Simulation summary

pristine RuAl(110), surface Ru atom (bonded to 6 Al and 4 Ru, and to F of the adsorbate; level with the adsorbate-free surface's top heavy atom; one of 2 alike) beside reacted F2 (split into 2 × F (on Al and Ru)), adsorbate coverage of 1.00 per nm² by r2SCAN+rVV10 (remark: other products may be lower) -> smallest bonded Ru–Al distance 2.49 Å, longest Ru–Al bond 2.79 Å, minimum Ru–Ru bond length 2.80 Å, longest Ru–Ru bond 3.16 Å, length of the Ru-F bond to the adsorbed species 2.31 Å